Calculated properties

| compound | case | method | remark | activation energy [eV] | E(TS) − E(adsorbed products) [eV] |
|---|---|---|---|---|---|
| α-cristobalite SiO2(101) with 4.9 single silanols per nm² | reaction O-Ta(NMe2)4* → O-Ta(NMe2)2(NMeCH2)* + HNMe2 (hydrogen transfer between ligands; following O-H* + Ta(NMe2)5 → O-Ta(NMe2)4* + HNMe2; the grafted Ta is bonded to one O of the surface), 1.63 nm² cell | RPBE//r2SCAN+rVV10 | not checked against measurements; a lower path may exist | 1.44 | 0.79 |